DFT results

compound & space group & case & method & remark & net moment [μB/atom] \\
\hline
PtFe5 & No. 166 & (11-20) face, film thickness 5.8 Å & GGA-PBEsol & not the ground state & 2.43 \\
VCsSSe2 & No. 2 & (100) face, film thickness 10.9 Å & HSE12 & - & 0.20 \\
V2Fe3Si & P63/mmc & (10-10) surface, 8.0 Å film & r²SCAN+rVV10 & doubtful & 0.83 \\
NiPt2 & No. 139 & (100) face, film thickness 4.1 Å & r²SCAN & - & 0.72 \\
U2Ni2In & P4/mbm & - & GGA-PBEsol & - & 0.45 \\
Ir4Fe3Cr & No. 139 & - & r²SCAN+SOC & doubtful & 0.85 \\
H2V2O5 & No. 12 & - & GGA-PBEsol & - & 0.22 \\
Eu2CN2Cl2 & No. 12 & - & HSE12 & - & 2.00 \\
AgAuMn & No. 107 & (100) face, film thickness 8.3 Å & WC & - & 1.41 \\
VTeSe4 & No. 12 & atomically thin sheet, 3-layer & HSE06+D3(BJ) & - & 0.17 \\
Pd5Fe4 & No. 139 & - & HSE & - & 1.71 \\
NiPd4Fe4 & No. 139 & (001) face, film thickness 5.4 Å & r²SCAN+rVV10 & - & 1.63 \\
Mn2DyGe2 & No. 139 & (100) face, film thickness 7.8 Å & PBEsol+SOC & - & 1.78 \\
Pb2Fe & No. 140 & - & r²SCAN & - & 0.94 \\
PtCo2Ni2Al5 & Cm & - & r²SCAN & - & 0.31 \\
NiGeO3 & No. 148 & (0001) face, film thickness 9.1 Å & r²SCAN & - & 0.40 \\
NiPtCo4Fe4 & No. 38 & (010) face, film thickness 3.6 Å & HSE & - & 2.21 \\
chromium diboride & No. 166 & (11-20) face, film thickness 8.7 Å & TM & - & 0.18 \\
GaMn2Ge & No. 107 & (100) face, film thickness 4.1 Å & GGA-PBEsol & doubtful & 1.27 \\
AlFeMnTi & No. 216 & - & GAM & doubtful & 0.95 \\
Ni2ZnLi3Na3O6 & No. 157 & - & HSE & - & 0.27 \\
Co7Ti2 & No. 69 & (001) face, film thickness 17.4 Å & GGA-PBEsol & - & 0.83 \\
CrInS3 & No. 36 & atomically thin sheet, 2-layer & HSE & - & 0.60 \\
In2CrS4 & No. 74 & - & HSE & - & 0.51 \\